First-principles data

orthorhombic Sn4Mn4Y3 (Immm, No. 71) by r2SCAN meta-GGA -> ρ 6.394 g/cm³, mean nearest-neighbor separation 2.865 angstrom, a-axis lattice constant 4.477 angstrom, length of lattice vector b 7.511 angstrom, c-axis lattice parameter 14.85 angstrom, mean bond length at the Y site for 6-fold coordination 3.239 angstrom
Ni10Si2Se3S (Amm2) by r2SCAN+D3(BJ) -> ρ 6.994 g/cm³, mean nearest-neighbor separation 2.302 angstrom, a-axis lattice constant 4.979 angstrom, length of lattice vector b 4.980 angstrom, c-axis lattice parameter 17.47 angstrom, mean bond length at the Se site for 4-fold coordination 2.315 angstrom